Simulation summary

O-site Cl in m-zirconia (charge +2, spin 1/2, on the O site with 3 Zr at a mean 2.09 Å, about C1 symmetry, nucleus: Zr with 6 O at 2.02 to 2.33 Å and 1 Cl at 2.45 Å, 2.33 Å from the atom with the most spin) was studied in r2SCAN on HSE06 geometries (remark: this charge is never the stable one; the isotropic part is numerically unsure by about 3 MHz; the isotropic part lacks core polarization; in a test radical the isotropic part was over 25% off the all-electron value), where its isotropic component of the ⁹¹Zr hyperfine tensor equals 5.53 MHz.
Hf-site Cu in HZO in Pc, no. 7 (polar orthorhombic phase, Hf and Zr in alternate (001) planes, charge -2, spin 1/2, about C1 symmetry, nucleus: Zr with 7 O at 2.02 to 2.37 Å, 3.62 Å from the atom with the most spin) was studied in HSE (remark: hardly checked against measurements for such a metal; the isotropic part is numerically unsure by about 3 MHz; the isotropic part lacks core polarization), where its isotropic component of the ⁹¹Zr hyperfine tensor equals -1.36 MHz.